Task: estimate the DFT (PBEsol) result for diffusion of the pair of substitutional P and a vacancy on Ni sites along the Σ5 (310)[001] symmetric tilt grain boundary in CsCl-type NiAl (remark: not checked against measurements).
Answer: energy change on moving the defect from bulk NiAl to the boundary (negative if energetically favourable) -2.05 eV

Q: What does DFT (PBEsol) give for diffusion of the interstitial C along the coincidence interface of NiAl(110) with Si-terminated 3C-SiC(111) (10:14 supercell match, relative rotation 10.9°, with the strain (1.4% and -0.6%) applied to SiC) (remark: the same calculation in r2SCAN missed its lab check; an idealized interface)?
A: The energy change on moving the defect from bulk NiAl to the boundary (negative if energetically favourable) is -2.04 eV.